First-principles data

a substrate-free ZrO2 film with a thickness of 6 cation layers, cut parallel to the (100) plane of the polar Pca21 crystal (P ∥ c, bare 1×2 surface cell (51 Å²), 1 Ce_Zr in the middle of the film) was studied in PBEsol on r2SCAN+rVV10 geometries (remark: not checked against measurements; the doped film is only metastable), where its Ce solution energy with fluorite CeO2 as the Ce source and monoclinic ZrO2 as the sink equals 0.521 eV per Ce and its absolute change in vacuum-level offset upon doping equals 0.05 eV.